DFT results

bare Ru(0001) slab, reaction HfI4 → HfI4* (between the inhibitors) at a full inhibitor layer of 3-hexyne (bound by hexyne → C6H9* + ½ H2; 3.2 per nm²), less one molecule per cell,, supercell area 1.57 nm², p_gas = 10 Pa by transition-state theory on rev-vdW-DF2//r2SCAN+rVV10 (remark: not checked against measurements; from a constrained structure, not a true saddle; the inhibitors move aside, over an unknown barrier; the top may be a constrained point on the way into the layer; with estimated vibrations) → kB T² d ln k/dT for the reaction from the adsorbed state at 250 °C 0.51 eV, lg(k/s⁻¹) for the reaction starting from the adsorbed state, 250 °C 8.5, base-10 logarithm of the reverse rate coefficient in s⁻¹ at 250 °C -13.0, log10 of the fraction of impinging molecules that react at 250 °C -5.9
reaction CuCl* → Cu* + Cl* on Al-terminated θ-CuAl2(001) precovered with 2.7 Al per nm², simulation cell of 1.46 nm² in the surface plane by harmonic transition-state theory on optB88-vdW//rev-vdW-DF2 (remark: the same calculation in rev-vdW-DF2 missed its lab check on clean surfaces' barriers; the surface itself rearranges; an adsorbed state may be short-lived; the saddle has no imaginary mode on a rigid slab) → log10 kf(200 °C) in s⁻¹ 12.1, log10 kf(300 °C) in s⁻¹ 12.1, log10 kf(400 °C) in s⁻¹ 12.2
low-density non-crystalline InGaZnO4 (mass density 5.24 g/cm³), O atom (bonded to 1 In and 2 Zn; to 2 In and 2 Zn without the defect; 1.74 Å from the defect) at an O vacancy holding two H (charge +2; as one H on metal and a hydroxyl; the missing O was bonded to 2 In and 2 Zn; nearest metals Zn at 1.9 Å, Zn at 2.0 Å, In at 2.3 Å, In at 2.7 Å and Ga at 3.5 Å) by r2SCAN meta-GGA (remark: not checked against measurements; a learned potential made the glass; without the cell's charged background, about 0.2 eV higher per unit of positive charge; with the core hole its sign may differ) → O 1s binding energy shift in the initial-state approximation, relative to the O mean in the pristine film 0.14 eV, initial-state oxygen 1s core-electron binding energy minus that of the same atom without the defect -0.20 eV
the gas-phase dissociative ionization e⁻ + Ta(O)Me → TaO⁺ + CH3 + 2 e⁻ by PBE0-D3(BJ)//ωB97X-D3(BJ) (remark: not checked against measurements) → thermodynamic energy threshold E_thr at 0 K 10.56 eV
monoclinic HfO2 (space group P21/c), C on the O site complexed with an O-site vacancy, ground-state structure at each charge state q by HSE06 hybrid DFT (remark: not checked against measurements) → P_min (q = -2, EF at VBM), lowest principal value of the elastic dipole tensor Pij (P > 0 for expansion) 1.9 eV, second-largest principal value of the elastic dipole tensor Pij at q = -2 with the Fermi level at the valence band edge (positive sign for expansion) 4.5 eV, P_max(q = -2, EF = E_VBM), largest eigenvalue of the elastic dipole tensor (positive = expansion) 14.1 eV
gaseous MnMe2, name: dimethylmanganese by ωB97M-V//ωB97X-D3(BJ) (remark: not checked against measurements) → adiabatic ionisation energy 7.77 eV, EA_v 0.56 eV, adiabatic electron affinity 0.61 eV, first VDE of the corresponding monoanion 0.56 eV
bare W(110) slab, reaction SiMe2(nOct)(NMe2) → C12H28NSi* + H* (by C-H scission; SiMe2(nOct)(NMe2) = (dimethylamino)dimethyl(octyl)silane), supercell area 1.48 nm², p_gas = 10 Pa by transition-state theory on optB88-vdW//r2SCAN+rVV10 (remark: r2SCAN+rVV10 missed its lab check on sticking probabilities; crowded by its periodic images) → log10 of the net turnover frequency in s⁻¹ at 150 °C, neglecting competing reactions 4.2, log10 of the net turnover frequency in s⁻¹ at 250 °C, neglecting competing reactions 4.2, log10 of the net turnover frequency in s⁻¹ at 350 °C, neglecting competing reactions 4.2, log10 of the net turnover frequency in s⁻¹ at 450 °C, neglecting competing reactions 4.1
rock-salt GaN co-doped with 25 at.% Ca and 25 at.% Ti (cation basis), 0 GPa, Ga24Ca12Ti12N48 quasirandom supercell, single configuration by DFT (PBEsol) (remark: the same calculation in r2SCAN+rVV10 missed its lab check) → relative energy (wurtzite phase = 0) 219.7 meV per formula unit
amorphous Al2O3 with 7.2 OH per nm², reaction MoCl5 → MoCl4* + Cl* at a full inhibitor layer of benzotriazole (bound by benzotriazole + OH* → C6H4N3* + H2O; 3.6 per nm²), less one molecule per cell,, 1.11 nm² cell by rev-vdW-DF2//r2SCAN+rVV10 (remark: not checked against measurements; an unconfirmed saddle; one patch of a glass that a learned potential made; the slab has a lower form) → TS energy relative to separated reactants -0.34 eV, barrier height measured from the adsorbed state 1.01 eV, shift of the transition-state energy by the inhibitor, inhibited less uninhibited surface, each at its best site 1.08 eV
bare Mo(110), reaction BuCN → C5H8N* + H* (by C-H scission; BuCN = pentanenitrile), 1.12 nm² cell by r2SCAN+rVV10 → C–H separation at the saddle point for the bond that breaks 1.61 Å, lower bound on the magnitude of the imaginary vibrational frequency at the transition state 1043 cm-1, zero-point correction to the TS energy referenced to the separated reactants -0.21 eV
AlN(0001), with NH2 on three in four of the top Al atoms and NH3 on the rest, reaction N-H* + MoOF4 → N-MoOF3* + HF, 1.00 nm² cell by rev-vdW-DF2//r2SCAN+rVV10 (remark: r2SCAN+rVV10 missed its lab check on barriers; an unconfirmed saddle; other bonds change too; the polar slab has an unscreened field; the saddle may be that of another motion) → TS energy relative to separated reactants -0.26 eV
SiGe (F-43m) with a substitutional phosphorus concentration of 1.5×10²¹ cm⁻³ (6.25% of the germanium sublattice), chemically ordered alloy, periodic neutral impurities, r2SCAN lattice of the undoped host, spin-orbit coupling neglected by TASK on r2SCAN geometries (remark: not checked against measurements) → electron–dopant coupling strength (RMS matrix element × cell volume, Δk = 1.13 Å⁻¹, 0.07 eV from the CB edge) 7 eV Å³